DFT results

α-cristobalite SiO2(101) with 4.9 single silanols per nm², band of the bend of OH bonded to Si (mixed with the Si-O stretch of OH bonded to Si; motion of the slab's own bonds; the higher in wavenumber of 2 such; one mode per cell) at the reacting site after the step O-HfCl3* + H2O2 → O-HfCl2(OOH)* + HCl (earlier: HfCl4 binds at O-H and loses Cl as HCl), 1.6 nm² cell
functional: rev-vdW-DF2
remark: not checked against measurements; the product may have lower forms
infrared intensity (per cell, field normal to the surface): 5.1 km/mol